Simulation summary

| crystal | symmetry | system | functional | remark | result |
|---|---|---|---|---|---|
| InAsSe | Cmc2_1 | donors: 5, acceptors: 5, bias: 0.3 | Kwant, on bands from HSE06 with spin-orbit coupling | for an indirect gap, without phonons | tunnelling current at a reverse bias of 0.3 V 0.63 log₁₀ of A/cm²; tunnelling resistance at zero bias 1.7 log₁₀ of Ω cm²; peak forward tunnelling current -4 log₁₀ of A/cm² |
| BiSb3S6 | P2_1/m | donors: 5, acceptors: 5, bias: 0.3 | Kwant, on bands from HSE06 with spin-orbit coupling | - | tunnelling current at a reverse bias of 0.3 V -1.35 log₁₀ of A/cm²; tunnelling resistance at zero bias 3.8 log₁₀ of Ω cm² |